Within HSE06 hybrid DFT, a neutral Cu-on-Al antisite in YCu3Al2 [Cmcm] (24-atom cell, from the pure elements) (remark: doubtful: it includes the strain energy of another functional's geometry) is found to have a ΔE_f of 0.67 eV.
A carbon-on-nitrogen substitution (CN) (5-fold site) in orthorhombic Ca2 N3 Nb1 [No. 36] (8.33% C) was studied in r2SCAN meta-GGA, where its total magnetization of the cell equals 1 Bohr magnetons and its largest atomic spin magnetic moment equals 0.473 Bohr magnetons.
The (010) facet of rhombohedral ordered Mg0.2Hg0.8Te [No. 160] (9.2 Å film) was studied in r2SCAN meta-GGA, where its CBM depth below vacuum equals 4.08 eV.
Within PET-OMat-S (machine-learned potential), a phosphorus-on-sulfur substitution (PS) (site 5 of 5) in monoclinic ordered CdS0.625Te0.375 [No. 8] (1 in 10) is found to have a substitutional energy of 1.56 eV.
Within DFT (PBEsol), the (101) surface of Mn2FeB2 [P4/mbm] (5.1 Å film) is found to have a mean nearest-neighbour distance of 1.960 Å, a film thickness (nucleus to nucleus) of 4.587 Å and a minimum interatomic distance of 1.771 Å.
The (10-10) facet of hexagonal As2 Mn1 Sc6 [No. 189] (6.2 Å film) was studied in r²SCAN+rVV10, where its surface energy equals 1.30 J m⁻².
A freestanding sheet of Bi2 I2 S1 Se1 was studied in HSE06 hybrid DFT (remark: doubtful), where its CBM depth below vacuum equals 4.36 eV.
Within HSE06 hybrid DFT, a platinum-on-germanium substitution (PtGe) in α-quartz germanium(IV) oxide [No. 152] (1 in 9) is found to have a substitutional energy of 7.04 eV.
Within r2SCAN meta-GGA, the (10-10) facet of hexagonal Ir1 La1 [No. 194] (15.4 Å film) is found to have a mean nearest-neighbour distance of 2.859 Å, a film thickness (nucleus to nucleus) of 13.76 Å and a minimum interatomic distance of 2.733 Å.
Within DFT (PBEsol), tetragonal Al4 Ni3 Pt1 [No. 139] is found to have a bulk modulus B of 180 GPa.
A neutral cadmium vacancy defect (VCd) in orthorhombic Cd1 Fr2 Se2 [No. 72] (30-atom cell) was studied in DD-PBE0 (remark: doubtful: differences from other cells or methods may come from unequal k-meshes, smearings or other settings), where its largest atomic spin magnetic moment equals 0.315 Bohr magnetons.
The (001) surface of CoPt [P4/nmm] (14.4 Å film) was studied in MEAM (force field), where its surface energy equals 2.23 J m⁻².
The (110) facet of orthorhombic Cu2 S2 Se1 Sn1 [No. 36] (17.3 Å film) was studied in N12-SX, where its CBM depth below vacuum equals 4.55 eV.
rhombohedral ordered Zr1.5Ti0.5V3Ir [No. 160] was studied in BEEF-vdW, where its D(E) averaged from about 0.4 eV below to about 0.4 eV above E_F equals 0.920 states/eV per atom and its mixing energy relative to Zr2V3Ir and Ti2V3Ir in the R-3m structure equals 5.457 meV/atom.
Within rMS-RPBEl, a (001) film of Zr3NbBi (about 11 Å thick (on the ordered crystal's own axes), with Sb for the outermost Bi) is found to have a computed band gap of 0.00 eV.
A neutral ruthenium-on-silicon antisite (RuSi) (site 1 of 2) in tetragonal Co1 Ni2 Ru1 Si8 [No. 139] (24-atom cell, from the pure elements) was studied in DFT (PBEsol) (remark: doubtful: it relaxed to a cell whose proportions differ from the given one's by over 8%), where its ΔE_f equals 1.06 eV.
trigonal Al2 N2 Ti3 V1 [No. 156] was studied in r²SCAN+D3(BJ), where its D(E) averaged from about 0.2 eV below to about 0.2 eV above E_F equals 0.512 states/eV per atom.
A neutral aluminum vacancy defect (VAl) (site 4 of 4) in monoclinic Al8 La1 Sc3 [No. 8] (36-atom cell) was studied in r²SCAN+SOC, where its D(E) averaged from about 0.4 eV below to about 0.4 eV above E_F equals 0.588 states/eV per atom.
The (110) facet of tetragonal In1 Pu1 [No. 123] (6.6 Å film) was studied in HSE06 hybrid DFT, where its magnetic moment equals 2.88 Bohr magnetons per atom.
The (110) facet of monoclinic C2 Ta2 Ti1 [No. 15] (17.7 Å film) was studied in DFT (PBEsol), where its surface energy equals 3.66 J m⁻².
Within PET-OMat-S (machine-learned potential), tetragonal ordered In0.8Al0.2Sb [No. 119] is found to have a bulk modulus B of 41 GPa.
Within HSE06 hybrid DFT, a neutral cadmium vacancy defect (VCd) (site 2 of 2) in tetragonal ordered Mg0.25Cd0.75Te [No. 121] (32-atom cell, from the pure elements) (remark: doubtful: it includes the strain energy of another functional's geometry) is found to have a ΔE_f of 3.70 eV.
The neutral boron interstitial (B_{i}) in monoclinic Mg3 Ni4 P4 [No. 12] (33-atom cell, from the pure elements) was studied in DFT-LDA (remark: doubtful: it includes the strain energy of another functional's geometry), where its ΔE_f equals 1.22 eV.
Within PBEsol+DMFT, rhombohedral Au1 Ni3 Sb8 [No. 148] is found to have a computed band gap of 0.00 eV.
The neutral hydrogen interstitial (H_{i}) in trigonal Mg1 O3 Zn2 [No. 164] (48-atom cell, from the pure elements) was studied in r²SCAN+rVV10 (remark: doubtful), where its ΔE_f equals 2.66 eV.
The (110) facet of tetragonal Ga2 Mo1 Ti3 [No. 123] (6.8 Å film) was studied in SevenNet-0 (machine-learned potential), where its surface energy equals 1.65 J m⁻².
The (0001) facet of rhombohedral B1 Pt4 [No. 166] (5.3 Å film) was studied in r2SCAN meta-GGA, where its computed band gap equals 0.00 eV.
The (110) facet of tetragonal C2 Hf4 N3 Zr1 [No. 107] (6.8 Å film) was studied in HISS, where its computed band gap equals 0.00 eV.
Within r2SCAN meta-GGA, the (001) facet of tetragonal O4 Sr2 Tc1 [No. 139] (19.2 Å film) is found to have a surface energy of 0.82 J m⁻².
A silver-on-cadmium substitution (AgCd) (site 2 of 3) in triclinic Cd3 Se1 Te5 Zn3 [No. 1] (1 in 6) was studied in SOGGA (remark: doubtful: it includes the strain energy of another functional's geometry), where its substitutional energy equals 1.06 eV.
The (100) facet of monoclinic Cu1 Ga1 O4 Sn2 [No. 12] (11.3 Å film) was studied in mBEEF (remark: doubtful: it includes the strain energy of another functional's geometry), where its surface energy equals 0.15 J m⁻².
The neutral carbon interstitial (C_{i}) in trigonal Al9 Cu1 Mo2 [No. 149] (36-atom cell, from the pure elements) was studied in r²SCAN+rVV10, where its ΔE_f equals 1.00 eV.